DFT results

Ge5Si (P21/m), (010) surface, 8.0 Å film, hydrogen-capped by optB88-vdW -> calculated bandgap energy 1.26 eV
SrTcO₃ (C2/m, no. 12) by SOGGA -> hole eff. mass (directional harmonic avg.) 2.109 m0
PdAuBi₄ (P2₁/c, no. 14) by PET-OMat-S (machine-learned potential) -> formation energy -0.11 eV/atom
permingeatite (Cu₃SbSe₄) by vdW-DF-cx -> density of electronic states g(E) within roughly 0.4 eV on either side of the Fermi level 0.385 states/eV per atom